Task: estimate the HISS result for Zn₂VO₄ (C2/m).
Answer: cell volume per atom 11.1 Å³/atom

Task: estimate the HSE06 result for monoclinic Cu₂SnS₃.
Answer: theoretical bandgap 0.79 eV

Q: What does PBEsol give for Li₂HgSiSSe₃ (Cm)?
A: The cell volume per atom is 22.6 Å³/atom.

Q: What does LDA give for Ti4Pt4Si3Ge (P-43m)?
A: The compression modulus is 186 GPa.